Computed values

- a-HfO₂ with an OH site density of 6.7 sites/nm², reaction O-H* + HfCp(NMe2)3 → O-Hf(C5H5)(NMe2)2* + HNMe2 (HfCp(NMe2)3 = (cyclopentadienyl)tris(dimethylamido)hafnium) at a full inhibitor layer of octylphosphonic acid (bound by OctPO3H2 + OH* → PC8H17O3* + H* + H2O; 5.0 per nm²), slab cell with a surface area of 1.19 nm²: r²SCAN+rVV10 (remark: not checked against measurements; a structure isn't fully relaxed; from a constrained structure, not a true saddle; one patch of a glass that a learned potential made; the reference layer relaxed to a lower form) apparent barrier (transition state vs. separated reactants) 17.00 eV, transition-state energy relative to the adsorbed state 17.64 eV, ΔE‡ shift of the TS level by the inhibitor (inhibited − uninhibited, best site on each) 18.74 eV
- bare Pt(111), reaction Ru(chd)(CO)3 → Ru(chd)(CO)2* + CO* (Ru(chd)(CO)3 = tricarbonyl(1,3-cyclohexadiene)ruthenium), 1.07 nm² cell: optB88-vdW//r²SCAN+rVV10 (remark: r2SCAN+rVV10 missed its lab check on barriers; a higher saddle may lie on the way; an unconfirmed saddle; its electronic state is in doubt) apparent barrier (transition state vs. separated reactants) -2.37 eV
- bare cubic-phase TaN(100) with a distortion, reaction [C2H5O]* + Hf(NMe2)4 → NMe2* + [C2H5O]Hf(NMe2)3 (Hf(NMe2)4 = tetrakis(dimethylamido)hafnium) at a full inhibitor layer of ethanol (bound by EtOH → C2H5O* + ½ H2; 7.8 per nm²), slab cell with a surface area of 1.54 nm²: optB88-vdW//r²SCAN+rVV10 (remark: not checked against measurements; a structure isn't fully relaxed; a surface atom is drawn up, over an unknown barrier; from a constrained structure, not a true saddle; its electronic state is in doubt; the ideal slab's distortion is peculiar to this cell) apparent barrier (transition state vs. separated reactants) 3.44 eV, transition-state energy relative to the adsorbed state 4.22 eV
- bare Co(0001), reaction CoCp(CO)2 → Co(C5H5)(CO)* + CO* (CoCp(CO)2 = dicarbonyl(cyclopentadienyl)cobalt) at a full inhibitor layer of (dimethylamino)trimethylsilane (bound by SiMe3(NMe2) → SiC5H14N* + ½ H2; 2.0 per nm²), 1.47 nm² cell: r²SCAN+rVV10 (remark: not checked against measurements; from a constrained structure, not a true saddle) apparent barrier (transition state vs. separated reactants) -1.55 eV, transition-state energy relative to the adsorbed state 0.20 eV, ΔE‡ shift of the TS level by the inhibitor (inhibited − uninhibited, best site on each) 0.97 eV
- bare Ru(0001), reaction Ru(acac)3 → C15H20O6Ru* + H* (by C-H scission; Ru(acac)3 = tris(acetylacetonato)ruthenium) at a full inhibitor layer of butanethiol (bound by BuSH → C4H9S* + ½ H2; 5.7 per nm²), less one molecule per cell,, 1.57 nm² cell: rev-vdW-DF2//r²SCAN+rVV10 (remark: not checked against measurements) apparent barrier (transition state vs. separated reactants) 1.08 eV, transition-state energy relative to the adsorbed state 1.89 eV, ΔE‡ shift of the TS level by the inhibitor (inhibited − uninhibited, best site on each) 3.97 eV
- OH-terminated wz-CoO(0001), 5.7 bridge-bonded OH per nm², a model for cobalt's native oxide, reaction O-[C6H11]* + MoO2Cl2 → O-MoOCl2(O[C6H11])* at a full inhibitor layer of 3-hexyne (bound by hexyne + H* → C6H11*; 2.8 per nm²), slab cell with a surface area of 1.40 nm²: rev-vdW-DF2//r²SCAN+rVV10 (remark: not checked against measurements; an unconfirmed saddle; its electronic state is in doubt; this method nearly closes the oxide's gap) apparent barrier (transition state vs. separated reactants) 0.65 eV, transition-state energy relative to the adsorbed state 1.13 eV
- amorphous-like RuO₂ layer on Ru(0001) with 3.8 surface OH per nm² (modelling Ru's native oxide), reaction O-H* + Ru(EtCp)2 → O-Ru(EtCp)* + EtCpH (Ru(EtCp)2 = bis(ethylcyclopentadienyl)ruthenium) at a full inhibitor layer of butylphosphonic acid (bound by BuPO3H2 + OH* → PC4H10O3* + H2O; 3.8 per nm²), less one molecule per cell,, slab cell with a surface area of 1.57 nm²: r²SCAN+rVV10 (remark: not checked against measurements; from a constrained structure, not a true saddle; its electronic state is in doubt; one patch of a glass that a learned potential made; the reference layer relaxed to a lower form) apparent barrier (transition state vs. separated reactants) 4.64 eV, ΔE‡ shift of the TS level by the inhibitor (inhibited − uninhibited, best site on each) 4.36 eV
- a-SiO₂ with an OH site density of 4.1 sites/nm², reaction Mo(CO)6 → Mo(CO)5* + CO at a full inhibitor layer of (dimethylamino)dimethyl(octyl)silane (bound by SiMe2(nOct)(NMe2) + H* → SiC10H23* + C2H7N; 2.8 per nm²), less one molecule per cell,, slab cell with a surface area of 1.45 nm²: ωB97M-V//r²SCAN+rVV10 (remark: not checked against measurements; one patch of a glass that a learned potential made; the reference layer relaxed to a lower form; the slab has a lower form) apparent barrier (transition state vs. separated reactants) 0.91 eV, transition-state energy relative to the adsorbed state 1.49 eV, ΔE‡ shift of the TS level by the inhibitor (inhibited − uninhibited, best site on each) 0.70 eV, adsorbed-product state energy with respect to the isolated reactants 0.23 eV, energy of the separated products relative to the separated reactants 0.40 eV
- bare Cu(111), reaction [C7H8N]* + HfCl4 → Cl* + [C7H8N]HfCl3 at a full inhibitor layer of p-toluidine (bound by toluidine → C7H8N* + ½ H2; 4.0 per nm²), less one molecule per cell,, 1.48 nm² cell: optB88-vdW//r²SCAN+rVV10 (remark: not checked against measurements; from a constrained structure, not a true saddle; the products lie above the transition state; the top may be a constrained point on the way into the layer) apparent barrier (transition state vs. separated reactants) 0.06 eV
- Si₀.₅Ge₀.₅(100) with OH on each dimer's Si and H on its Ge, on alternate sides of the row, reaction Ge-H* + MoOCl4 → Ge-Cl* + MoHOCl3, slab cell with a surface area of 1.22 nm²: r²SCAN+rVV10 (remark: this method missed its lab check on barriers; one random arrangement of the alloy) apparent barrier (transition state vs. separated reactants) -0.66 eV
- clean (110) surface of NiAl, reaction [C4H9S]* + MoO2Cl2 → Cl* + [C4H9S]MoO2Cl at a full inhibitor layer of butanethiol (bound by BuSH → C4H9S* + ½ H2; 6.5 per nm²), less one molecule per cell,, slab cell with a surface area of 0.92 nm²: optB88-vdW//r²SCAN+rVV10 (remark: not checked against measurements; from a constrained structure, not a true saddle; the products lie above the transition state; the reference layer relaxed to a lower form; the top may be a constrained point on the way into the layer) apparent barrier (transition state vs. separated reactants) -0.90 eV
- clean (110) facet of W, reaction Hf(NMe2)4 → Hf(NMe2)3* + NMe2* (Hf(NMe2)4 = tetrakis(dimethylamido)hafnium) at a full inhibitor layer of 1-octanethiol (bound by OctSH → C8H17S* + ½ H2; 6.1 per nm²), less one molecule per cell,, slab cell with a surface area of 1.48 nm²: rev-vdW-DF2//r²SCAN+rVV10 (remark: not checked against measurements; from a constrained structure, not a true saddle; the inhibitors move aside, over an unknown barrier) apparent barrier (transition state vs. separated reactants) 6.86 eV, transition-state energy relative to the adsorbed state 7.38 eV, ΔE‡ shift of the TS level by the inhibitor (inhibited − uninhibited, best site on each) 9.86 eV